Within r²SCAN+rVV10, Bi₂ZnFeTe₅ (space group #2) is found to have a largest atomic moment of 3.26 μB, a magnetisation of 0.00 T and a lead of parallel spins over the best other order of -38 meV per magnetic atom. Within r²SCAN+D4, Zr3As2Se4 (space group Immm) is found to have a density of 6.54 g/cm³, an energy above competing phases of 23 meV/atom and a states at Fermi level of 0.22 per eV per atom. Within r2SCAN, HoMn₁₂ (space group #119) is found to have a volume of 15.8 Å³ per atom. Within r2SCAN, V2AgAl (space group P4/mmm) is found to have a formation energy of -0.15 eV per atom. Within PBEsol, the (112) surface of Co₂Be (space group #140) is found to have a work function of 4.72 eV. The (110) surface of WFe₂CoP₂ (space group #31) was studied in r2SCAN, where its work function equals 4.50 eV. Within r2SCAN, PtGaAl (space group #166) is found to have a magnetic moment of 0.00 μB per atom. Within r²SCAN+U, Cu₃Ti₂Os₂O₁₂ (space group #201) is found to have a formation energy of -1.75 eV per atom. Within PBE0, LiLuHf₃Si₄O₁₆ (space group #1) is found to have a density of 6.71 g/cm³. Within r²SCAN+rVV10, Cr₂SnTe₅ (space group #12) is found to have a formation energy of -0.31 eV per atom. Within r2SCAN, Nb₆GaC₄ (space group #63) is found to have a volume of 13.0 Å³ per atom. TaGa₂Ge₂ (space group #51) was studied in r2SCAN, where its formation energy equals -0.11 eV per atom.